First-principles data

formula	system	functional	remark	result
transition state of the gas-phase protolysis TaCp(CO)4 + HCl → TaCl(CO)4 + CpH	singlet reaction channel	ωB97X-D3(BJ)	-	imaginary frequency ν‡ (absolute value) 268 cm⁻¹; Hirshfeld partial charge summed over the first reactant's atoms 0.42 e
the transition state of the gas-phase protolysis WCl5 + H2O2 → W(OOH)Cl4 + HCl	doublet path	ωB97X-D3(BJ)	-	imaginary frequency ν‡ (absolute value) 776 cm⁻¹; Hirshfeld partial charge summed over the first reactant's atoms 0.00 e; α minus β electron population on the first reactant's atoms 0.98
transition state of the gas-phase reaction Ti(N(CH3)2)4 + Si(NH2)4 → Ti(N(CH3)2)3(NH2) + Si(NH2)3(N(CH3)2)	singlet path, step 2 of 2; second reactant: a molecular model of an amino group; surface modeled: silicon nitride	ωB97X-D3(BJ)	-	imaginary frequency ν‡ (absolute value) 120 cm⁻¹; Hirshfeld partial charge summed over the first reactant's atoms 0.06 e
TS of the protolysis Si(OCH3)4(g) + HBr(g) → SiBr(OCH3)3(g) + CH3OH(g)	singlet reaction channel	ωB97X-D3(BJ)	-	imaginary frequency ν‡ (absolute value) 61 cm⁻¹; Hirshfeld partial charge summed over the first reactant's atoms 0.11 e
the transition state of the gas-phase protolysis Si(CH3)3(N(CH3)2) + CH3CH2OH → Si(CH3)3(OCH2CH3) + HN(CH3)2	singlet path	ωB97X-D3(BJ)	-	imaginary frequency ν‡ (absolute value) 309 cm⁻¹; Hirshfeld partial charge summed over the first reactant's atoms 0.21 e
the transition state of the gas-phase ligand exchange Ti(CH3)Cl3 + SiH3N(CH3)2 → Ti(N(CH3)2)(CH3)Cl2 + SiH3Cl	singlet path	ωB97X-D3(BJ)	-	imaginary frequency ν‡ (absolute value) 112 cm⁻¹; Hirshfeld partial charge summed over the first reactant's atoms -0.06 e
the transition state of the gas-phase protolysis Hf(CH3O)4 + HI → Hf(CH3O)3I + CH3OH	singlet path	ωB97X-D3(BJ)	-	imaginary frequency ν‡ (absolute value) 47 cm⁻¹; Hirshfeld partial charge summed over the first reactant's atoms 0.01 e
transition state of the gas-phase protolysis MoH(NH2)Cp2 + NH3 → Mo(NH2)2Cp2 + H2	singlet reaction channel	ωB97X-D3(BJ)	-	imaginary frequency ν‡ (absolute value) 1196 cm⁻¹; bond length d_Mo–H of the additional bond between the two reacting species 1.88 Å; MBO(Mo–H) for the additional bond between reactants 1 and 2 0.20; Hirshfeld partial charge summed over the first reactant's atoms 0.03 e
the first transition state in the aqueous cleavage of the Zn-O bond of Zn(OH)(H2O)2-OSn(OH)3 (a cluster model of an oxide of In, Ga, Zn or Sn, such as IGZO or ITO) by H2O2 (keeping its O-O bond)	3 further explicit waters, etchant at 1 mol/L, a path on which the metal first binds the new group; at this point: Zn-O forms	B3LYP-D4/C-PCM	-	imaginary frequency (absolute value) 73 cm⁻¹
transition state of the gas-phase abstraction Cu(dmap)2 + CH3 → Cu(CH3N(CH3)CH2C(CH3)O)(dmap) + CH4	singlet path; dmap: 1-dimethylamino-2-propoxide	ωB97X-D3(BJ)	spin-contaminated	imaginary frequency ν‡ (absolute value) 1079 cm⁻¹; Hirshfeld partial charge summed over the first reactant's atoms 0.06 e; absolute net spin density on the first-reactant fragment 0.60
transition state for gas-phase ligand exchange between ReF6 and BH3 to give ReHF5 and BH2F	doublet surface, 2-step mechanism, step 1	ωB97X-D3(BJ)	-	imaginary frequency ν‡ (absolute value) 273 cm⁻¹; Hirshfeld partial charge summed over the first reactant's atoms 0.17 e; α minus β electron population on the first reactant's atoms 1.00
gas-phase transition state for the protolysis WOF4 + (CH3)2NNH2 → WO(CH3N(CH3)NH)F3 + HF	singlet reaction channel	ωB97X-D3(BJ)	-	imaginary frequency ν‡ (absolute value) 612 cm⁻¹; Hirshfeld partial charge summed over the first reactant's atoms -0.41 e